First-principles data

Within ωB97M-V without VV10//ωB97X-D3(BJ), gaseous SiCpF (name: (cyclopentadienyl)fluorosilicon) (remark: not checked against measurements) is found to have an electronic contribution to the mean static polarizability of 12.5 Å3.

Within ωB97M-V without VV10//ωB97X-D3(BJ), gaseous GeEt3 (name: triethylgermanium) (remark: not checked against measurements) is found to have an electronic contribution to the mean static polarizability of 16.7 Å3.

gaseous MnF2 (name: manganese difluoride) was studied in ωB97M-V without VV10//ωB97X-D3(BJ) (remark: not checked against measurements), where its electronic contribution to the mean static polarizability equals 3.69 Å3.

Within ωB97M-V without VV10//ωB97X-D3(BJ), gaseous Fe(CO)3(CNMe) (name: tricarbonyl(methyl isocyanide)iron) (remark: not checked against measurements; a ground state's spin is unsure) is found to have an electronic contribution to the mean static polarizability of 18.0 Å3.

Within ωB97M-V without VV10//ωB97X-D3(BJ), gaseous SnHI2 (name: hydridodiiodotin) (remark: not checked against measurements) is found to have an electronic contribution to the mean static polarizability of 17.6 Å3.

Within ωB97M-V without VV10//ωB97X-D3(BJ), gaseous GaH(OH2) (name: aquahydridogallium) (remark: not checked against measurements) is found to have an electronic contribution to the mean static polarizability of 7.79 Å3.

gaseous OsOCl3 (name: trichlorooxoosmium) was studied in ωB97M-V without VV10//ωB97X-D3(BJ) (remark: not checked against measurements), where its electronic contribution to the mean static polarizability equals 13.1 Å3.

Within ωB97M-V without VV10//ωB97X-D3(BJ), gaseous Y(SH)3 (name: tris(sulfanyl)yttrium) (remark: not checked against measurements) is found to have an electronic contribution to the mean static polarizability of 16.3 Å3.

Within ωB97M-V without VV10//ωB97X-D3(BJ), gaseous TiCl3(NCO) (name: trichloro(isocyanato)titanium) (remark: not checked against measurements) is found to have an electronic contribution to the mean static polarizability of 15.7 Å3.

gaseous Ti(vinyl)4 (name: tetravinyltitanium) was studied in ωB97M-V without VV10//ωB97X-D3(BJ) (remark: not checked against measurements), where its electronic contribution to the mean static polarizability equals 21.3 Å3.

Within ωB97M-V without VV10//ωB97X-D3(BJ), gaseous AsH3 (name: arsine) (remark: not checked against measurements) is found to have an electronic contribution to the mean static polarizability of 5.28 Å3.

Within ωB97M-V without VV10//ωB97X-D3(BJ), gaseous V(NMe2)4 (name: tetrakis(dimethylamido)vanadium) (remark: not checked against measurements) is found to have an electronic contribution to the mean static polarizability of 27.5 Å3.

gaseous PdMe (name: methylpalladium) was studied in ωB97M-V without VV10//ωB97X-D3(BJ) (remark: not checked against measurements), where its electronic contribution to the mean static polarizability equals 7.22 Å3.

Within ωB97M-V without VV10//ωB97X-D3(BJ), gaseous Sn(iPr) (name: isopropyltin) (remark: not checked against measurements) is found to have an electronic contribution to the mean static polarizability of 13.7 Å3.

gaseous Zn(NHtBu) (name: (tert-butylamido)zinc) was studied in ωB97M-V without VV10//ωB97X-D3(BJ) (remark: not checked against measurements), where its electronic contribution to the mean static polarizability equals 14.6 Å3.

gaseous AlMe2(OiPr) (name: isopropoxodimethylaluminium (DMAI)) was studied in ωB97M-V without VV10//ωB97X-D3(BJ) (remark: not checked against measurements), where its electronic contribution to the mean static polarizability equals 13.9 Å3.

gaseous SiCl3(SH) (name: trichloro(sulfanyl)silane) was studied in ωB97M-V without VV10//ωB97X-D3(BJ) (remark: not checked against measurements), where its electronic contribution to the mean static polarizability equals 12.7 Å3.

gaseous RhCl(PF3)2 (name: chlorobis(trifluorophosphine)rhodium) was studied in ωB97M-V without VV10//ωB97X-D3(BJ) (remark: not checked against measurements), where its electronic contribution to the mean static polarizability equals 14.4 Å3.

gaseous FeCpH(CO) (name: carbonyl(cyclopentadienyl)hydridoiron) was studied in ωB97M-V without VV10//ωB97X-D3(BJ) (remark: not checked against measurements), where its electronic contribution to the mean static polarizability equals 14.6 Å3.

gaseous Al(NEtMe2) (name: (ethyldimethylamine)aluminium) was studied in ωB97M-V without VV10//ωB97X-D3(BJ) (remark: not checked against measurements), where its electronic contribution to the mean static polarizability equals 21.6 Å3.

gaseous Mo(NtBu)2 (name: bis(tert-butylimido)molybdenum) was studied in ωB97M-V without VV10//ωB97X-D3(BJ) (remark: not checked against measurements; a ground state's spin is unsure), where its electronic contribution to the mean static polarizability equals 26.3 Å3.

gaseous HfF2(NMe2) (name: (dimethylamido)difluorohafnium) was studied in ωB97M-V without VV10//ωB97X-D3(BJ) (remark: not checked against measurements), where its electronic contribution to the mean static polarizability equals 12.5 Å3.

gaseous ZnEt2(thf) (name: diethyl(tetrahydrofuran)zinc) was studied in ωB97M-V without VV10//ωB97X-D3(BJ) (remark: not checked against measurements), where its electronic contribution to the mean static polarizability equals 19.1 Å3.

Within ωB97M-V without VV10//ωB97X-D3(BJ), gaseous Ga(OiPr)2 (name: diisopropoxogallium) (remark: not checked against measurements) is found to have an electronic contribution to the mean static polarizability of 17.8 Å3.

Within ωB97M-V without VV10//ωB97X-D3(BJ), gaseous Co(CO)2(NO)(NCMe) (name: (acetonitrile)dicarbonyl(nitrosyl)cobalt) (remark: not checked against measurements; spin-contaminated) is found to have an electronic contribution to the mean static polarizability of 16.5 Å3.

Within ωB97M-V without VV10//ωB97X-D3(BJ), gaseous RhS (name: rhodium monosulfide) (remark: not checked against measurements) is found to have an electronic contribution to the mean static polarizability of 8.17 Å3.

Within ωB97M-V without VV10//ωB97X-D3(BJ), gaseous SbCl3(NH3) (name: amminetrichloroantimony) (remark: not checked against measurements) is found to have an electronic contribution to the mean static polarizability of 14.9 Å3.

Within ωB97M-V without VV10//ωB97X-D3(BJ), gaseous P(SiH3)3 (name: tris(silyl)phosphine) (remark: not checked against measurements) is found to have an electronic contribution to the mean static polarizability of 16.9 Å3.

Within ωB97M-V without VV10//ωB97X-D3(BJ), gaseous PbH (name: lead monohydride) (remark: not checked against measurements) is found to have an electronic contribution to the mean static polarizability of 8.29 Å3.

gaseous Ta(NEt)F3 (name: (ethylimido)trifluorotantalum) was studied in ωB97M-V without VV10//ωB97X-D3(BJ) (remark: not checked against measurements), where its electronic contribution to the mean static polarizability equals 10.7 Å3.

gaseous SiMe3(OtBu) (name: (tert-butoxy)trimethylsilane) was studied in ωB97M-V without VV10//ωB97X-D3(BJ) (remark: not checked against measurements), where its electronic contribution to the mean static polarizability equals 17.3 Å3.

gaseous Te(iPr) (name: isopropyltellurium) was studied in ωB97M-V without VV10//ωB97X-D3(BJ) (remark: not checked against measurements; a structure keeps a stray imaginary mode), where its electronic contribution to the mean static polarizability equals 11.9 Å3.